First-principles data

Task: estimate the B3LYP result for a neutral I-site vacancy in Ca2BiI (calcium bismuth iodide) (R-3m) (periodic cell with 28 atoms).
Answer: calculated largest gap near EF 1.034 eV, calculated gap between the highest occupied and lowest unoccupied levels 1.034 eV, total spin moment per cell 1 Bohr magnetons and highest spin magnetic moment among all atomic sites 0.014 Bohr magnetons